First-principles data

DFT (r2SCAN) run on rhombohedral Au-Zn compound Au6Zn7 [R-3m] finished: absorption cross section per particle volume (C_abs/V) for a small sphere immersed in water, 400 to 700 nm = 10 μm²/μm³, absorption cross section per particle volume (C_abs/V) for a small sphere immersed in water, 700 to 1350 nm = 3.0 μm²/μm³
DFT (r2SCAN) run on tetragonal calcium hafnium platinum silicide Ca2HfPt4Si3 [P-4m2] finished: absorption cross section per particle volume (C_abs/V) for a small sphere immersed in water, 400 to 700 nm = 18 μm²/μm³, absorption cross section per particle volume (C_abs/V) for a small sphere immersed in water, 700 to 1350 nm = 8.8 μm²/μm³
DFT (r2SCAN) run on hexagonal Ca-Pt-In compound Ca3Pt2In3 [P-62m] finished: absorption cross section per particle volume (C_abs/V) for a small sphere immersed in water, 400 to 700 nm = 25 μm²/μm³, absorption cross section per particle volume (C_abs/V) for a small sphere immersed in water, 700 to 1350 nm = 5.7 μm²/μm³
DFT (r2SCAN) run on hexagonal calcium palladium indium silicide Ca3PdIn3Si2 [P-62m] finished: absorption cross section per particle volume (C_abs/V) for a small sphere immersed in water, 400 to 700 nm = 17 μm²/μm³, absorption cross section per particle volume (C_abs/V) for a small sphere immersed in water, 700 to 1350 nm = 4.5 μm²/μm³
DFT (r2SCAN) run on orthorhombic TmAsS [Pnma] finished: absorption cross section per particle volume (C_abs/V) for a small sphere immersed in water, 400 to 700 nm = 17 μm²/μm³, absorption cross section per particle volume (C_abs/V) for a small sphere immersed in water, 700 to 1350 nm = 3.1 μm²/μm³
DFT (r2SCAN) run on orthorhombic Ca-Zn compound Ca3Zn2 [Immm] finished: absorption cross section per particle volume (C_abs/V) for a small sphere immersed in water, 400 to 700 nm = 44 μm²/μm³, absorption cross section per particle volume (C_abs/V) for a small sphere immersed in water, 700 to 1350 nm = 5.1 μm²/μm³
DFT (r2SCAN) run on monoclinic Ag-Zn-Ga compound Ag2Zn3Ga2 [C2/m] finished: absorption cross section per particle volume (C_abs/V) for a small sphere immersed in water, 400 to 700 nm = 8.2 μm²/μm³, absorption cross section per particle volume (C_abs/V) for a small sphere immersed in water, 700 to 1350 nm = 1.9 μm²/μm³
DFT (r2SCAN) run on orthorhombic Ba-Ir-In compound Ba2Ir4In13 [Cmc2_1] finished: absorption cross section per particle volume (C_abs/V) for a small sphere immersed in water, 400 to 700 nm = 15 μm²/μm³, absorption cross section per particle volume (C_abs/V) for a small sphere immersed in water, 700 to 1350 nm = 5.3 μm²/μm³
DFT (r2SCAN) run on cubic Hf-Ti-Ru-Rh compound HfTiRuRh [F-43m] finished: absorption cross section per particle volume (C_abs/V) for a small sphere immersed in water, 400 to 700 nm = 11 μm²/μm³, absorption cross section per particle volume (C_abs/V) for a small sphere immersed in water, 700 to 1350 nm = 6.3 μm²/μm³
DFT (r2SCAN) run on orthorhombic Sr-Ir-Cu-Al compound SrIrCuAl5 [Imm2] finished: absorption cross section per particle volume (C_abs/V) for a small sphere immersed in water, 400 to 700 nm = 17 μm²/μm³, absorption cross section per particle volume (C_abs/V) for a small sphere immersed in water, 700 to 1350 nm = 4.6 μm²/μm³
r²SCAN+rVV10 run on monoclinic zirconium tantalum selenide ZrTaSe4 [P2/m] finished: absorption cross section per particle volume (C_abs/V) for a small sphere immersed in water, 400 to 700 nm = 20 μm²/μm³, absorption cross section per particle volume (C_abs/V) for a small sphere immersed in water, 700 to 1350 nm = 6.6 μm²/μm³
DFT (r2SCAN) run on hexagonal Zr-Zn-Al compound ZrZnAl [P-6m2] finished: absorption cross section per particle volume (C_abs/V) for a small sphere immersed in water, 400 to 700 nm = 13 μm²/μm³, absorption cross section per particle volume (C_abs/V) for a small sphere immersed in water, 700 to 1350 nm = 5.3 μm²/μm³
DFT (r2SCAN) run on CaCoGe2 [Cmcm] finished: absorption cross section per particle volume (C_abs/V) for a small sphere immersed in water, 400 to 700 nm = 16 μm²/μm³, absorption cross section per particle volume (C_abs/V) for a small sphere immersed in water, 700 to 1350 nm = 7.6 μm²/μm³
DFT (r2SCAN) run on monoclinic calcium gold silicide Ca3Au2Si4 [C2/m] finished: absorption cross section per particle volume (C_abs/V) for a small sphere immersed in water, 400 to 700 nm = 14 μm²/μm³, absorption cross section per particle volume (C_abs/V) for a small sphere immersed in water, 700 to 1350 nm = 8.4 μm²/μm³
DFT (r2SCAN) run on Co2TiSi [Fm-3m] finished: absorption cross section per particle volume (C_abs/V) for a small sphere immersed in water, 400 to 700 nm = 4.0 μm²/μm³, absorption cross section per particle volume (C_abs/V) for a small sphere immersed in water, 700 to 1350 nm = 3.0 μm²/μm³
DFT (r2SCAN) run on TiCu2Au3 [P4/mmm] finished: absorption cross section per particle volume (C_abs/V) for a small sphere immersed in water, 400 to 700 nm = 18 μm²/μm³, absorption cross section per particle volume (C_abs/V) for a small sphere immersed in water, 700 to 1350 nm = 4.1 μm²/μm³
DFT (r2SCAN) run on monoclinic Au-Zn-Al compound Au5Zn2Al2 [C2/m] finished: absorption cross section per particle volume (C_abs/V) for a small sphere immersed in water, 400 to 700 nm = 12 μm²/μm³, absorption cross section per particle volume (C_abs/V) for a small sphere immersed in water, 700 to 1350 nm = 2.4 μm²/μm³
DFT (r2SCAN) run on V4Ga2N [I41/amd] finished: absorption cross section per particle volume (C_abs/V) for a small sphere immersed in water, 400 to 700 nm = 14 μm²/μm³, absorption cross section per particle volume (C_abs/V) for a small sphere immersed in water, 700 to 1350 nm = 4.4 μm²/μm³
DFT (r2SCAN) run on Y3Rh8Pt [R-3m] finished: absorption cross section per particle volume (C_abs/V) for a small sphere immersed in water, 400 to 700 nm = 12 μm²/μm³, absorption cross section per particle volume (C_abs/V) for a small sphere immersed in water, 700 to 1350 nm = 3.2 μm²/μm³
DFT (r2SCAN) run on monoclinic scandium nickel silicide Sc3Ni7Si4 [C2/m] finished: absorption cross section per particle volume (C_abs/V) for a small sphere immersed in water, 400 to 700 nm = 16 μm²/μm³, absorption cross section per particle volume (C_abs/V) for a small sphere immersed in water, 700 to 1350 nm = 5.4 μm²/μm³
DFT (r2SCAN) run on La8Si5Sb [I-4] finished: absorption cross section per particle volume (C_abs/V) for a small sphere immersed in water, 400 to 700 nm = 15 μm²/μm³, absorption cross section per particle volume (C_abs/V) for a small sphere immersed in water, 700 to 1350 nm = 5.8 μm²/μm³
DFT (r2SCAN) run on orthorhombic Hf-Cu-Au compound HfCu2Au [Pmmn] finished: absorption cross section per particle volume (C_abs/V) for a small sphere immersed in water, 400 to 700 nm = 15 μm²/μm³, absorption cross section per particle volume (C_abs/V) for a small sphere immersed in water, 700 to 1350 nm = 5.4 μm²/μm³
DFT (r2SCAN) run on tetragonal nickel iridium indium boride Ni2IrInB [P4/mmm] finished: absorption cross section per particle volume (C_abs/V) for a small sphere immersed in water, 400 to 700 nm = 21 μm²/μm³, absorption cross section per particle volume (C_abs/V) for a small sphere immersed in water, 700 to 1350 nm = 5.4 μm²/μm³
DFT (r2SCAN) run on hexagonal Sc-Ag-Ga compound ScAgGa [P6_3/mmc] finished: absorption cross section per particle volume (C_abs/V) for a small sphere immersed in water, 400 to 700 nm = 20 μm²/μm³, absorption cross section per particle volume (C_abs/V) for a small sphere immersed in water, 700 to 1350 nm = 5.7 μm²/μm³